## initially unpassivated palladium (111) surface with fluorine adsorbed to an areal density of 15.3 atoms/nm², A = 0.79 nm² per surface cell
r²SCAN+rVV10 results
remark: a rebuilt layer, which a real surface needn't reach; from a provisional projection; its electronic state is in doubt; r2SCAN+rVV10's magnetism here may be an artefact
average ICOHP of the F-Pd bonds for added F coordinated to 2 Pd: -2.32 eV
mean F-Pd bond order (ICOBI) for added F bonded to 2 Pd: 0.31